First-principles data

Crystal; Symmetry; Case; Theory; Remark; Result; lab value
orthorhombic AuCaO2; Cmce, No. 64; -; r²SCAN with independent particles and HSE06's gap, at 589 nm; -; "optical birefringence at λ = 589 nm (provided ħω is below the direct bandgap) 0.985; n at 589 nm (for ħω < direct Eg) 2.81"; -
trigonal Al5B6CoO18; P321, No. 150; -; DFT-r2SCAN; -; bulk modulus K 229 GPa; -
orthorhombic O6TaTlW; Ima2, No. 46; -; DFT-HSE06; -; calculated E_gap 4.7 eV; -
LaTcO5; I41/amd; -; r²SCAN with independent particles and HSE06's gap, at 589 nm; -; "optical birefringence at λ = 589 nm (provided ħω is below the direct bandgap) 0.159; n at 589 nm (for ħω < direct Eg) 2.20"; -
trigonal As2BrCa2Pr; P-3m1, No. 164; -; r²SCAN+rVV10; -; "crystal density 4.47 g cm⁻³; ΔE vs. competing phases 20 meV per atom"; -
hexagonal FO2Y; P-6m2, No. 187; -; DFT-HSE06; -; calculated E_gap 4.9 eV; -
rhombohedral ordered PbTe0.5Se0.5; R-3m, No. 166; temperature: 900, bands: hse06, carriers: electrons, doping: 19; AMSET without the carriers' screening of phonons (r²SCAN's bands fitted to HSE06's, with spin-orbit coupling); -; "Seebeck coefficient calculated with AMSET at 900 K and an electron concentration of 10¹⁹ cm⁻³ -200 uV/K; (S²σ)_max (n-type, T = 900 K, AMSET) 17.8 μW/(cm K²); (S²σ)_max along the best-performing axis (n-type, T = 900 K, AMSET) 17.9 μW/(cm K²); thermoelectric power factor (PF) anisotropy ratio, best/worst axis, with electron doping optimised for the best axis (AMSET, T = 900 K) 1.0; ZT at optimal n-type doping (T = 900 K, assumed κL) 0.64"; -
rhombohedral LaSn3 (lanthanum tristannide); R-3m, No. 166; -; DFT (LDA); -; formation enthalpy -0.6 eV/atom; LaSn3 (AuCu3 type, Pm-3m): formation enthalpy = -253 kJ/mol (298 K, calorimetry)
orthorhombic As2PdRb2; Cmcm, No. 63; -; r²SCAN+rVV10; without LO-TO splitting; ω_max(Γ) 288 cm-1; -
orthorhombic SbScTe3; Pnma, No. 62; -; HSE06+D3; -; V/N 30 Å3/atom; -
NbWS4; P-6m2; -; DFT-r2SCAN; -; reflectance contrast between polarisations at 633 nm 12 points; -
MgRu2O8; P1; -; DFT-HSE06; -; calculated direct band gap 0.64 eV; -
TbY3O6; Ia-3; -; DFT-HSE06; 4f levels left out; calculated E_gap 5.6 eV; -
NdNiGe2; Cmcm; -; DFT-r2SCAN; -; "crystal density 7.80 g cm⁻³; ΔE vs. competing phases -34 meV per atom; density of states at the Fermi energy 0.42 per eV per atom"; -
triclinic CoGa3O24W4Y4; P1, No. 1; -; DFT-HSE06; -; calculated E_gap 3.7 eV; -
monoclinic NaPS2; Cc, No. 9; -; r²SCAN+rVV10; -; bulk modulus K 23 GPa; -